First-principles data

At the GGA-PBE level, Hf2ZrC3 (10-10) (P-3m1) (d_slab = 11.4 Å) shows an average nearest-neighbor distance of 2.226 Å, a slab thickness d between the centres of the outermost atoms of 10.09 Å and a shortest interatomic distance d_min of 2.137 Å.
At the r²SCAN level, the point defect Zr_{Sc} (site 2 of 2) in Sc2Au2SnGe (P-4m2) (1 out of 8) shows a substitutional energy of 1.09 eV.
According to rSCAN, the point defect N_{O} in a sheet of Tl2O (25% N doping) has an IP of 4.52 eV.
According to MACE-MPA-0 (machine-learned potential), MgSiO3 (001) (C2/m) (d_slab = 22.2 Å) has a surface formation energy of 1.38 J m⁻².
According to PET-OMat-S (machine-learned potential), a neutral N vacancy (site 2 of 2) in Ta6CN2 (P312) (27-atom cell, from the pure elements) has an energy of formation of 3.50 eV.
According to r²SCAN, the point defect S_{As} in Sb3AsSe3 (R3m) (1 out of 4) has a net spin magnetization integrated over the cell of 0.999 Bohr magnetons and a highest spin magnetic moment among all atomic sites of 0.138 Bohr magnetons.
At the LDA level, InGaP2 (P3m1) shows a calculated band gap of 0.53 eV. In experiments on Ga0.5In0.5P (alloy, F-43m), the band gap is 1.9 eV (298 K, direct, random alloy (disordered Ga/In)).
At the GGA-PBE level, wurtzite BeSe (11-20) (d_slab = 7.3 Å) shows a calculated min. direct gap of 3.221 eV. When bulk BeSe (zincblende, F-43m) is measured, the smallest direct gap is 5.5 eV (direct gap at zone centre).
At the SevenNet-l3i5 (machine-learned potential) level, the point defect N_{O} (site 1 of 6) in GaAl3O6 (Cm) (1 out of 18) shows a substitutional energy of 5.18 eV.
At the LDA level, BaSrF2Cl2 (Imma) shows an effective mass of electrons of 0.57 m_e.
According to LDA, Pb3SSeTe (P3m1) has a length of lattice vector a of 4.297 Å and a c lattice constant of 10.52 Å.
At the r²SCAN level, a (100) film of NaGa4 (about 8 Å thick, with Si for the outermost Ga) shows a calculated band gap of 0.00 eV.
At the GGA-PBE level, the (110) surface of Fe2PtNi (Pmmm) (4.2 Å film) shows a net magnetization of 1.83 μ_B/atom.
According to HSE06@PBE, Ga5AlAs6 (010) (Cm) (d_slab = 6.1 Å) has a calculated min. direct gap of 1.186 eV.
At the GGA-PBEsol level, K2SiO3 (Cmcm) shows an effective mass of electrons of 0.43 m_e.
According to r²SCAN+rVV10, the point defect Nb_{W} in WMoS4 (P-3m1) (1 out of 6) (remark: doubtful) has a net spin magnetization integrated over the cell of 0.173 Bohr magnetons and a highest spin magnetic moment among all atomic sites of 0.026 Bohr magnetons.